DFT results

According to r2SCAN meta-GGA, MgIrAgAl in F-43m (on the lattice of MgIrRhAl) has a phonon-limited resistivity at 300 K of 4.1 μΩ cm.

At the DFT (PBEsol) level, SrPt2ZnAl in I-4m2 shows a phonon-limited resistivity at 300 K of 11.1 μΩ cm.

According to DFT (PBEsol), Mg2LaAg in F-43m has a phonon-limited resistivity at 300 K of 37.4 μΩ cm.

At the DFT (PBEsol) level, NiCuAl2 in Fm-3m shows a phonon-limited resistivity at 300 K of 5.7 μΩ cm.

At the DFT (PBEsol) level, Zr2TiN in Immm shows a phonon-limited resistivity at 300 K of 32.1 μΩ cm.

According to DFT (PBEsol), Nb3Cu2 in I4/mmm has a phonon-limited resistivity at 300 K of 19.1 μΩ cm.

According to DFT (PBEsol), NbPt6Ga in P4/mmm (remark: doubtful) has a phonon-limited resistivity at 300 K of 42.4 μΩ cm.

According to DFT (PBEsol), NiGe2 in Pnnm has a phonon-limited resistivity at 300 K of 14.7 μΩ cm.

At the DFT (PBEsol) level, half-Heusler MgPtSb in F-43m shows a phonon-limited resistivity at 300 K of 11.9 μΩ cm.

At the DFT (PBEsol) level, BaZnCd in C2/m shows a phonon-limited resistivity at 300 K of 57.7 μΩ cm.

At the r2SCAN meta-GGA level, Ba2AuIn3 in Cm shows a phonon-limited resistivity at 300 K of 124.2 μΩ cm.

At the r2SCAN meta-GGA level, Mo2GaC in P-6m2 shows a phonon-limited resistivity at 300 K of 30.2 μΩ cm.

At the r2SCAN meta-GGA level, YZn2 in P-62m shows a phonon-limited resistivity at 300 K of 69.1 μΩ cm.

At the r2SCAN meta-GGA level, body-centered tetragonal In (+0.8% uniaxial strain along [110]) shows a phonon-limited resistivity at 300 K of 10.8 μΩ cm. Experimentally, unstrained In (I4/mmm) has a resistivity of 8 μΩ cm (293 K, bulk metal).

At the r2SCAN meta-GGA level, ScAg2In in Fm-3m shows a phonon-limited resistivity at 300 K of 19.8 μΩ cm.

At the DFT (PBEsol) level, LaAgCuZn3 in P-6m2 shows a phonon-limited resistivity at 300 K of 20.0 μΩ cm.